Task: estimate the r2SCAN result for W_Al at the Al-terminated θ-CuAl2(001)/O-terminated α-quartz SiO2(0001) coincidence interface (substituting on the most compressed Al site, one solute atom per 1.08 nm², matched at 3:5 surface cells, rotated by 15°, SiO2 strained by 3.5% and -0.4%) (remark: not checked against measurements; an idealized interface, with no sites tried inside the SiO2; the partner has distorted).
Answer: E_seg relative to a substitutional site in bulk CuAl2 (negative if bound) 0.62 eV

Q: What does PBEsol give for Mn substituting for Cu at the coincidence interface of Al-terminated θ-CuAl2(001) with Ti(0001) (one solute atom per 1.08 nm², matched at 3:15 surface cells, rotated by 15°, Ti strained by 0.1% and -3.6%) (remark: not checked against measurements; an idealized interface, with no sites tried inside the Ti; the partner has distorted; the interface was relaxed in a higher electronic state)?
A: The E_seg at the most stable segregation site, relative to a substitutional site in bulk CuAl2 (negative if bound) is 0.02 eV.

Q: What does RPBE give for θ-CuAl2 with Zn substituted on Cu sites at the (112)[1-10] symmetric tilt grain boundary (solute concentration at the boundary of 1 atom/0.83 nm²) (remark: not checked against measurements)?
A: The E_seg at the most stable segregation site, relative to a substitutional site in bulk CuAl2 (negative if bound) is -0.13 eV.

Q: What does r2SCAN give for W substituting for Cu at the coincidence interface of Al-terminated θ-CuAl2(001) with N-terminated WC-type TaN(0001) (substituting on the most compressed Cu site, one solute atom per 1.08 nm², matched at 3:15 surface cells, rotated by 15°, TaN strained by 0.1% and -3.7%) (remark: not checked against measurements; an idealized interface, with no sites tried inside the TaN)?
A: The E_seg relative to a substitutional site in bulk CuAl2 (negative if bound) is -0.26 eV.